{"formula": "N1 Ti1 V1", "sg": "P4/nmm", "xc": "HSE06", "density of states within about 0.2 eV of the Fermi energy [states/eV per atom]": 0.292}
{"formula": "Nb5 Se2", "sg": "I4/mmm", "xc": "HSE06+D3(BJ)", "density of states within about 0.2 eV of the Fermi energy [states/eV per atom]": 0.530}